DFT results

At the HSE06 on r²SCAN+rVV10 geometries level, a rutile TiO₂/GeO₂ (110) superlattice (period of 1 + 3 cation planes, relaxed to zero stress) (remark: not checked against measurements) shows an E − [0.25 E(rutile TiO₂) + 0.75 E(rutile GeO₂)] of 27.5 meV per formula unit.
According to r²SCAN+rVV10, a (001) superlattice of rutile TiO2 and GeO2 (1 and 3 cation planes in turn, stress-free) (remark: not checked against measurements) has an E − [0.25 E(rutile TiO₂) + 0.75 E(rutile GeO₂)] of 76.8 meV per formula unit.